compound & symmetry & case & theory & remark & result \\
\hline
clean Ta(110) & - & surface Ta atom (bonded to 10 Ta, and to Si and Cl of the adsorbate; 0.1 Å above the adsorbate-free surface's top heavy atom; Ta-Ta 2.78 to 3.52 Å, Ta-adsorbate Si 2.47 Å, Ta-adsorbate Cl 2.55 Å; one of 2 alike) beside reacted SiCl4 (split into ClSi (on Ta) and 3 × Cl (on Ta)), coverage 0.81 per nm² & r²SCAN ΔSCF on r²SCAN+rVV10 geometries & its lab check passed, but had no case like this; other products may be lower & Ta 4f7/2 core-level binding energy (CLBE, Fermi-level reference, aligned to one measured peak) 21.89 eV; Ta 4f7/2 binding energy shift relative to the substrate peak 0.33 eV; Ta 4f7/2 CLS in the initial-state approximation, relative to the substrate peak 0.31 eV; final-state component of the Ta 4f7/2 CLS (referenced to the substrate line) 0.02 eV \\
HfSiO4 & I41/amd & La on Hf's site next to P on Si's site, charge -2, C1 symmetry, atom: the defect's P, with 3 O and 1 Si as neighbours & r²SCAN & - & on-site force constant along the stiffest axis (all other atoms fixed) 63.1 eV/Å²; on-site IFC (intermediate axis, other atoms fixed) 43.0 eV/Å²; minimum principal value of the onsite force-constant tensor Φii (all other atoms clamped) 38.3 eV/Å² \\
H2O* → OH* + H* reaction on toluene-precovered (1.1 toluene/nm²) Mo(110) & - & 1.75 nm² cell & harmonic transition-state theory on RPBE//rev-vdW-DF2 & any barrier to entering the layer is left out & log10 of the reactive sticking probability at 300 °C, assuming no blocking by the layer -5.0 \\
β-silicon nitride & - & complex formed by H at an interstitial site and a Si-on-N antisite defect (H_{i}–Si_{N}), on the N site with 3 Si neighbours at a mean 1.74 Å, net spin 0 μB at charge 0 and 1 μB at charge -1 & HISS & one charge is never the lowest (negative U); one vibration describes it poorly; such values missed their lab check & Huang–Rhys factor on the q = 0 potential energy surface, starting from the q = -1 structure 38; effective phonon energy ħΩ in charge state 0, along the 0/-1 configuration coordinate 45 meV; Huang–Rhys factor on the q = -1 potential energy surface, starting from the q = 0 structure 21; effective phonon energy ħΩ in charge state -1, along the 0/-1 configuration coordinate 44 meV; PL FWHM (0 K, hole capture, initial charge -1) 0.63 eV \\
corundum (alumina) & - & complex formed by an Al vacancy and Hf on the Al site (V_{Al}–Hf_{Al}), charge -1, spin 1/2, about C1 symmetry, nucleus: Hf with 6 O at 1.89 to 2.23 Å, part of the defect, 7.06 Å from the atom with the most spin & r²SCAN on HSE06 geometries & - & atomic spin population (Voronoi partitioning) 0.000 electrons \\
free-standing 6-cation-layer (100) slab of body-centred tetragonal P42/mnm ZnO & - & indexed on a 5.5 × 5.5 × 3.3 Å cell, 2×1 cell, with 2 HF taken up on each face per 36 Å² cell & r²SCAN+rVV10 & not checked against measurements & cation layer 1 effective coordination number (layers numbered from the surface, mean of top and bottom) 3.9; cation layer 2 effective coordination number (layers numbered from the surface, mean of top and bottom) 4.0; cation layer 3 effective coordination number (layers numbered from the surface, mean of top and bottom) 4.0 \\
Al diffusion along the Σ5 (001) twist grain boundary in fcc Cu & - & - & GGA-PBEsol & the same calculation in r2SCAN missed its lab check & Em of the substitutional Al–Cu vacancy pair along [310] 0.34 eV \\
amorphous 2:3:1 indium-gallium-zinc oxide & - & Zn atom (bonded to 5 O; to 4 O without the defect; 2.44 Å from the defect) at interstitial H (charge -1; as a hydroxyl; nearest metals Zn at 2.4 Å, Ga at 2.6 Å, In at 2.7 Å, In at 2.8 Å and Ga at 3.0 Å) & HSE06 on r²SCAN geometries & such values missed their lab check; a learned potential made the glass; it may ionize in a larger cell; metals trap two of the electrons, and in HSE06 such forms are almost never as stable as charge +1 & electric quadrupole interaction constant C_Q(⁶⁷Zn) -27.7 MHz \\